formula  space group  method  result
LaAu2O4  C2/c, monoclinic  DFT (r2SCAN)  lanthanum electric field gradient (Vzz) -1.79 ×10²¹ V/m²; (Vxx − Vyy)/Vzz at the La site 0.47; La NQCC (absolute value) 8.93 MHz; frequency of the uppermost La NQR line 1.87 MHz
Eu(NH3)2Cl2  C2/m, monoclinic  r²SCAN+rVV10  H 1s orbital occupancy per atom 0.5; barycentre of the filled part of the H 1s band referenced to the valence band edge Ev -9.89 eV; Cl 3p orbital occupancy per atom 5.5; barycentre of the filled part of the Cl 3p band referenced to the valence band edge Ev -5.51 eV
Mg4Ag3  R-3  DFT (r2SCAN)  D(EF) 0.28 per eV per atom
CaMgAgIn  F-43m, cubic  DFT (r2SCAN)  L* 87; CIELAB a* -5; color parameter b* 10; C*ab 11
Co2B  I4/mcm  DFT (r2SCAN)  C11 481 GPa; C12 195 GPa; C13 196 GPa; C33 392 GPa; C44 123 GPa; C66 171 GPa
Ca3Pt2Sn4  C2/m  DFT (r2SCAN)  3d-projected local density of states at the Fermi level per eV per calcium atom 0.32; 5d-projected local density of states at the Fermi level per eV per platinum atom 0.23; 5s-projected local density of states at the Fermi level per eV per tin atom 0.033; 5p-projected local density of states at the Fermi level per eV per tin atom 0.39
Na2MgPt2O6  C2/m, monoclinic  DFT (r2SCAN)  Pt–O nearest-neighbor distance 2.03 Å; Mg–O nearest-neighbor distance 2.05 Å; Na–O nearest-neighbor distance 2.38 Å
ordered Cr2Ga0.5Al0.5  Cmmm, orthorhombic  DFT (r2SCAN)  Al 3p orbital occupancy per atom 2.3; aluminum 3p band centre (filled states only, Fermi level at zero) -3.88 eV